Computed values

formula & system & functional & remark & result \\
\hline
polar orthorhombic (Pca21) Hf$_{0.5}$Zr$_{0.5}$O$_2$ with Ti on 6.25% of the cation sites & biaxially strained (-2%) (001) film, single Hf$_{15}$Zr$_{15}$Ti$_2$O$_{64}$ SQS, coherent polarization reversal through the tetragonal structure & r2SCAN & not checked against measurements & energy of the reversed state relative to the start, with the dopants left in place 2.7 meV per formula unit; spontaneous polarization (half the charge switched along c) 59.4 μC/cm² \\
Zn–Ge pair (neutral atoms, isolated) & state: lowest found, energy reference: free atoms & scalar-relativistic MP2 & not checked against measurements & interaction energy (0.25 Å apart) 9828.6 eV; interaction energy (0.7 Å apart) 485.0 eV; interaction energy (0.8 Å apart) 291.7 eV; interaction energy (0.9 Å apart) 170.7 eV; interaction energy (1 Å apart) 101.3 eV; interaction energy (1.1 Å apart) 62.10 eV \\
Mg_In with added H near the a-Al$_2$O$_3$/a-In$_3$GaZn$_2$O$_8$ interface & d$_{int}$ = 2.4 Å (in a-In$_3$GaZn$_2$O$_8$, from interface #1) & r2SCAN & one site in one model; this method missed its lab check & O-H bond length (charge state 0) 0.985 Å; harmonic O-H stretch wavenumber (charge state 0) 3339 cm-1; anharmonic O-H stretch wavenumber (charge state 0) 3042 cm-1; harmonic O-D stretch wavenumber (charge state 0) 2431 cm-1; anharmonic O-D stretch wavenumber (charge state 0) 2275 cm-1 \\
HexSH adsorbed on bare monoclinic WO3(001) & coverage 0.92 × 10¹⁴ cm⁻², molecular state & rev-vdW-DF2//r²SCAN+rVV10 & not checked against measurements & adsorption energy (negative if bound) -1.19 eV \\